Computed values

Task: estimate the r2SCAN meta-GGA result for beta-MoB (Cmcm).
Answer: ħω_ph at 50% of cumulative ρ(77 K) 24 meV

Q: What does r2SCAN meta-GGA give for Zr5Rh3 (P6_3/mcm)?
A: The ħω_ph at 50% of cumulative ρ(77 K) is 6.7 meV.

Q: What does r2SCAN meta-GGA give for BaZn2 (C2/c)?
A: The ħω_ph at 50% of cumulative ρ(77 K) is 5.8 meV.

Q: What does r2SCAN meta-GGA give for Y4Ru3Zn (P4/mmm)?
A: The ħω_ph at 50% of cumulative ρ(77 K) is 12 meV.

Task: estimate the r2SCAN meta-GGA result for LaPd2Al3 (P6/mmm).
Answer: ħω_ph at 50% of cumulative ρ(77 K) 12 meV

Task: estimate the r2SCAN meta-GGA result for HfRuPtZn (F-43m).
Answer: ħω_ph at 50% of cumulative ρ(77 K) 12 meV

Task: estimate the r2SCAN meta-GGA result for La3Sn7 (Cmmm).
Answer: ħω_ph at 50% of cumulative ρ(77 K) 3.1 meV

Task: estimate the r2SCAN meta-GGA result for YNi3Ga2 (P6/mmm).
Answer: ħω_ph at 50% of cumulative ρ(77 K) 13 meV

Q: What does PBEsol + SOC give for LaAu2Si2 (I4/mmm)?
A: The ħω_ph at 50% of cumulative ρ(77 K) is 8.1 meV.

Q: What does PBEsol + SOC give for La5BiTe4 (I4/mmm)?
A: The ħω_ph at 50% of cumulative ρ(77 K) is 9.6 meV.

Task: estimate the r2SCAN meta-GGA result for Tb4CoCd (F-43m).
Answer: ħω_ph at 50% of cumulative ρ(77 K) 8.2 meV

Q: What does r2SCAN meta-GGA give for LaRuSi3 (I4mm)?
A: The ħω_ph at 50% of cumulative ρ(77 K) is 17 meV.

Q: What does r2SCAN meta-GGA give for ErCo2B2 (I4/mmm)?
A: The ħω_ph at 50% of cumulative ρ(77 K) is 14 meV.

Q: What does PBEsol + SOC give for ScPdPt2 (P4/mmm)?
A: The ħω_ph at 50% of cumulative ρ(77 K) is 13 meV.

Q: What does PBEsol + SOC give for La4Sb3 (I-43d)?
A: The ħω_ph at 50% of cumulative ρ(77 K) is 9.2 meV.

Task: estimate the r2SCAN meta-GGA result for Nb5Ge (Cmmm).
Answer: ħω_ph at 50% of cumulative ρ(77 K) 16 meV